Task: estimate the transition-state theory on r2SCAN+rVV10 (no better than guessing on published processes) result for the initial uptake of bis(ethylbenzene)molybdenum after the inhibitor acetylacetone (enol) (100 Pa; a layer with a one-molecule gap in each cell wherever it stays) on bare TiN(100) versus amorphous SiO₂ with 4.1 OH per nm² (10 Pa precursor partial pressure) (remark: this method missed its lab check on sticking probabilities; first steps on ideal surfaces, not a film's selectivity; one patch of a glass that a learned potential made; the limits are for a further step that takes 1 s or no time; the slab has a lower form; this approach missed its lab check on selectivity; uptake on SiO2 is rough; uptake on TiN(100) is rough).
Answer: lower limit of log10 of the uptake rate on TiN(100) over that on SiO2 (150 °C) -14.3, lower limit of log10 of the uptake rate on TiN(100) over that on SiO2 (250 °C) -11.6, lower limit of log10 of the uptake rate on TiN(100) over that on SiO2 (350 °C) -9.7, upper limit of log10 of the uptake rate on TiN(100) over that on SiO2 (150 °C) -12.9, upper limit of log10 of the uptake rate on TiN(100) over that on SiO2 (250 °C) -7.8 and upper limit of log10 of the uptake rate on TiN(100) over that on SiO2 (350 °C) -4.3